Computed values

formula  symmetry  case  functional  remark  result
PtCoSi2  Pmc21  (010) facet, 17.7 Å film  r²SCAN  -  density of states N(E) averaged over approximately EF ± 0.2 eV 0.269 states/eV per atom
CoNiB  Fmmm  (110) surface, 7.1 Å film  PBEsol  -  density of states N(E) averaged over approximately EF ± 0.2 eV 0.992 states/eV per atom; spin polarisation near the Fermi level -42.22 %; maximum local spin moment 1.185 Bohr magnetons
Mo3WTa  Cm  (010) facet, 8.9 Å film  PBEsol  -  density of states N(E) averaged over approximately EF ± 0.2 eV 0.783 states/eV per atom
tetragonal Pt2Si  -  -  PBE  -  density of states N(E) averaged over approximately EF ± 0.2 eV 0.252 states/eV per atom; mean Fermi velocity ⟨vF⟩ 10.38 10⁵ m/s
MoTa  Cmmm  (100) facet, 11.2 Å film  PBE  -  density of states N(E) averaged over approximately EF ± 0.2 eV 1.159 states/eV per atom
PdPt  I41/amd  (110) facet, 9.8 Å film  rev-vdW-DF2  -  density of states N(E) averaged over approximately EF ± 0.2 eV 2.097 states/eV per atom
CuAl2  P-3m1  (10-10) facet, 7.4 Å film  r²SCAN  doubtful  density of states N(E) averaged over approximately EF ± 0.2 eV 0.286 states/eV per atom
InAu3  -  (100)-cut slab, about 7 Å thick, with Li for the outermost Au  PBE  -  density of states N(E) averaged over approximately EF ± 0.2 eV 0.488 states/eV per atom
PbAlZr4  P-6m2  (11-20) facet, 7.5 Å film  PBE  -  density of states N(E) averaged over approximately EF ± 0.2 eV 1.078 states/eV per atom
NiFeB2  Pmn21  (100) facet, 7.7 Å film  r²SCAN  doubtful  density of states N(E) averaged over approximately EF ± 0.2 eV 0.422 states/eV per atom
ReWS2Te2  Pm  -  PBE+D3(BJ)  -  density of states N(E) averaged over approximately EF ± 0.2 eV 0.437 states/eV per atom
NbSe2  P63/mmc  2D sheet, 1 layer  r²SCAN  -  density of states N(E) averaged over approximately EF ± 0.2 eV 0.866 states/eV per atom
ZrB2  -  (11-20)-cut slab, about 9 Å thick, with Hf for the outermost Zr  LDA  -  density of states N(E) averaged over approximately EF ± 0.2 eV 0.477 states/eV per atom
CrSi2-type TaGe2  -  (0001) facet, 9.0 Å film  r2SCAN+rVV10  -  density of states N(E) averaged over approximately EF ± 0.2 eV 0.784 states/eV per atom
NiPtSi2  Pmn21  (100) facet, 10.5 Å film  PBEsol  -  density of states N(E) averaged over approximately EF ± 0.2 eV 0.347 states/eV per atom
RuNiAl2  P4/mmm  -  LDA  -  density of states N(E) averaged over approximately EF ± 0.2 eV 0.343 states/eV per atom; mean Fermi velocity ⟨vF⟩ 5.412 10⁵ m/s